Simulation summary

Within rev-vdW-DF2, a 2D form of germanium(II) oxide in P4/nmm (3L) is found to have a cleavage energy of 0.50 J m⁻².
The (100) surface of Li2CN2 in I4/mmm (5.6 Å film) was studied in DFT (PBE), where its CBM depth below vacuum equals 1.52 eV.